Simulation summary

MgHfIn2 (P4/mmm), (111) surface / RPBE (remark: on (111), next to Hf) / dissociative adsorption barrier of gas-phase H2O (RPBE) 0.09 eV / dissociation barrier of adsorbed H2O (RPBE) 0.55 eV / E_TS for H2O dissociation in RPBE 0.09 eV
AgCdGaTe3 (silver cadmium gallium telluride) (C2221, orthorhombic), (310)-oriented surface / r2SCAN / surface formation energy 0.28 J/m²
La-Y-Au compound LaY15Au16 (Fm-3m, cubic), (110)-oriented surface / r2SCAN / surface formation energy 1.06 J/m²
NaPb4Se5 (sodium lead selenide) (Immm, orthorhombic) / r2SCAN+rVV10 / G 20 GPa / modulus of elasticity in tension 52 GPa